Calculated properties

Task: estimate the GGA-PBE result for neutral V_Sn in cubic niobium-three-tin (32-atom supercell).
Answer: average outward movement of the atoms coordinating the defect site -0.038 Å and largest displacement magnitude among host-lattice atoms 0.040 Å

Q: What does GGA-PBEsol give for ordered Si0.5Ge0.5 in Cm?
A: The a is 17.09 Å, the length of lattice vector b is 3.936 Å and the lattice parameter c is 7.866 Å.

Q: What does PBE0@PBE give for the (100) surface of Ga3As2Sb in Imm2 (8.3 Å film)?
A: The valence band maximum below the vacuum level is 5.49 eV.

Q: What does HSE06@PBE give for the (100) surface of In2AlN3 in Cmc21 (15.3 Å film)?
A: The calculated E_gap is 1.89 eV.

Q: What does GGA-PBEsol give for the WVTaSi6(110) surface in I4mm (4.5 Å thick layer)?
A: The surface energy per unit area is 2.29 J/m2.

Task: estimate the GGA-PBE result for the magnesium monoxide(110) surface in Fm-3m (9.0 Å thick layer).
Answer: valence band maximum below the vacuum level 4.68 eV
In the lab, MgO (Fm-3m) shows an ionisation energy of 6.7 eV (MIES).

Task: estimate the GGA-PBE result for the A7 elemental antimony(10-11) surface (3.6 Å thick layer).
Answer: electron affinity 4.61 eV

Task: estimate the PET-MAD-S 1.6 (machine-learned potential) result for NaCsF3 in Pm-3m.
Answer: bulk modulus K 28 GPa

Task: estimate the r²SCAN+rVV10 result for ordered Sn0.2Si0.3Ge0.5 in C2 (remark: doubtful: it includes the strain energy of another functional's geometry).
Answer: ΔE_f 0.04 eV atom⁻¹

Q: What does GGA-PBE give for the thallium bismuth disulfide(11-20) surface in R-3m (6.1 Å thick layer)?
A: The E_vac − E_F is 4.11 eV.

Q: What does r²SCAN+D3(BJ) give for the Ge3Si2C(100) surface in Imm2 (7.2 Å thick layer) (remark: doubtful: it includes the strain energy of another functional's geometry)?
A: The surface energy per unit area is 1.23 J/m2.

Q: What does LDA give for Au4SrBaO8 in I-4?
A: The calculated E_gap is 1.39 eV.